{"compound": "clean TiN(100)", "system": "N atom (bonded to 2 C and Sn; N-C 1.44 to 1.45 Å, N-Sn 2.03 Å; one of 2 alike) of intact adsorbed Sn(NMe2)4, coverage 0.86 per nm²", "method": "r2SCAN on r2SCAN+rVV10 geometries", "remark": "at best metastable, as a reacted form is lower", "N Bader charge (ground state) [e]": -1.27}
{"compound": "wurtzite aluminum nitride", "space_group": "P63mc", "system": "complex of a Sc substitutional on Al and a N monovacancy, charge +3", "method": "r2SCAN meta-GGA", "mean Bader charge on 3 N atoms at 2.5 Å from the defect centre [e]": -2.20, "net Bader charge of one nitrogen atom located 2.8 Å from the centre of the defect [e]": -2.40, "mean Bader charge on 2 Al atoms at 2.8 Å from the defect centre [e]": 2.30, "net Bader charge of one aluminum atom located 3.0 Å from the centre of the defect [e]": 2.37, "mean Bader charge on 2 N atoms at 3.2 Å from the defect centre [e]": -2.39, "mean Bader charge on 2 N atoms at 3.3 Å from the defect centre [e]": -2.39}
{"compound": "β-silicon nitride", "space_group": "P63/m", "system": "Au substitutional on Si, charge -3, atom: N with 2 Si at 1.67 to 1.71 Å and 1 Au at 2.05 Å, 2.1 Å from the defect", "method": "r2SCAN meta-GGA", "net Bader charge on N in the ground state [e]": -2.03, "shift in the QTAIM atomic charge of N from its value in the defect-free crystal [e]": 0.28}
{"compound": "wurtzite GaN", "space_group": "P63mc", "system": "Ca on Ga's site next to interstitial F, charge -2", "method": "r2SCAN meta-GGA", "net Bader charge of one nitrogen atom located 2.1 Å from the centre of the defect [e]": -1.64, "mean Bader charge on 2 N atoms at 2.2 Å from the defect centre [e]": -1.67, "mean Bader charge on 2 Ga atoms at 2.5 Å from the defect centre [e]": 1.70, "mean Bader charge on 2 Ga atoms at 2.8 Å from the defect centre [e]": 1.62, "mean Bader charge on 3 N atoms at 3.1 Å from the defect centre [e]": -1.60, "net Bader charge of one nitrogen atom located 3.3 Å from the centre of the defect [e]": -1.68}